When Mg2SnGeSe6 in R3 is calculated with rMS-RPBEl, the volume is 24.2 Å³/atom.

When MgZn3S3Te in No. 31 is calculated with HSE06, the formation energy is -0.99 eV/atom.

We ran PBEsol on Y2ZnSnN4 in No. 6 and found that its shear modulus (Hill average) is 29.74 GPa, its Young's modulus (Hill average) is 80.89 GPa, its Poisson's ratio (Hill average) is 0.360, its longitudinal speed of sound in a polycrystal is 4.933 km/s and its transverse speed of sound in a polycrystal is 2.309 km/s.

We ran LDA+U on ErPdBi in F-43m and found that its largest spin moment on one atom is 2.941 μB.

When Ag3BiSe4 in C2/m is calculated with AM05, the formation energy is -0.12 eV/atom.

We ran MACE-MPA-0 (machine-learned potential) on Na2SrGeCl6 in R3 and found that its formation energy is -1.81 eV/atom.

When AgGa3As2Se2 in No. 115 (+2.4% biaxial strain in the (110) plane, other dimensions held) is calculated with PET-MAD-S 1.6+D3(BJ) (machine-learned potential), the lowest optical phonon at the zone centre (negative if imaginary) is 36.24 cm⁻¹.

We ran r2SCAN on Mo2MnVPt4 in No. 65 (remark: doubtful) and found that its lowest optical phonon at the zone centre (negative if imaginary) is 75.33 cm⁻¹.

When Pd3CuSn2 in No. 123 is calculated with LDA, the formation energy is -0.33 eV/atom.

When ScB3N4 in No. 115 (on the lattice of AlB3N4) is calculated with GFN1-xTB (tight binding) (remark: without LO-TO splitting), the highest zone-center phonon frequency is 1022 cm-1.

When Y3NiIn2Al3 in No. 189 is calculated with r2SCAN, the formation energy is -0.62 eV/atom.

When MgSc2In in No. 47 is calculated with HSE12s, the density of states within about 0.2 eV of the Fermi level is 0.540 states/eV per atom, the shear modulus (Hill average) is 44.93 GPa, the Young's modulus (Hill average) is 108.4 GPa, the Poisson's ratio (Hill average) is 0.206, the longitudinal speed of sound in a polycrystal is 5.400 km/s and the transverse speed of sound in a polycrystal is 3.285 km/s.

When gamma-GaSe in R3m (-0.8% uniaxial strain along [11-20]) is calculated with BEEF-vdW, the energy relative to the unstrained cell is 0.411 meV/atom and the uniaxial stress, positive in tension is -0.582 GPa.

We ran PBEsol on Cs2Ac2SeS3 in Pm and found that its lowest optical phonon at the zone centre (negative if imaginary) is 40.65 cm⁻¹, its mean electronic relative permittivity is 4.759 and its long-wavelength refractive index (mean over directions) is 2.181.

We ran r2SCAN+D3(BJ)-ATM on MgBi4O8 in No. 2 (+1% biaxial strain in the (001) plane) and found that its volume is 15.3 Å³/atom.

We ran HISS on TiTaGe in No. 129 and found that its density of states within about 0.4 eV of the Fermi level is 0.398 states/eV per atom.

We ran r2SCAN on ZrPt2O6 in No. 162 and found that its lowest optical phonon at the zone centre (negative if imaginary) is 154.8 cm⁻¹, its mean lattice thermal conductivity at 300 K is 28.12 W/(m K), its lattice thermal conductivity across the c axis at 300 K is 32.30 W/(m K), its lattice thermal conductivity along the c axis at 300 K is 19.76 W/(m K) and its mean lattice thermal conductivity at 300 K with a single isotope of each element is 28.70 W/(m K).

We ran LDA (VWN) on Be4IrTl in No. 216 and found that its computed band gap is 0.00 eV.

When Mg5S2Se2Te in R3m is calculated with vdW-DF-C09, the mean electron effective mass is 0.21 m_e.

We ran r2SCAN on W2AlSi3 in No. 99 and found that its volume is 13.8 Å³/atom.

We ran r2SCAN on NiTeSe in No. 31 and found that its electron-phonon coupling constant λ is 0.444 and its electrons' mean free path at 300 K is 5.108 nm.

When TiNi5 in No. 65 is calculated with r2SCAN+rVV10, the density of states within about 0.2 eV of the Fermi level is 1.018 states/eV per atom.

We ran PET-OMAD-S+D3(BJ) (machine-learned potential) on Ca3BAsO3 in No. 194 and found that its lowest optical phonon at the zone centre (negative if imaginary) is 84.23 cm⁻¹, its mean lattice thermal conductivity at 300 K is 3.430 W/(m K), its lattice thermal conductivity across the c axis at 300 K is 3.399 W/(m K), its lattice thermal conductivity along the c axis at 300 K is 3.492 W/(m K) and its mean lattice thermal conductivity at 300 K with a single isotope of each element is 3.465 W/(m K).

We ran PBEsol on Ti5Co in P4/mmm and found that its volume is 15.2 Å³/atom.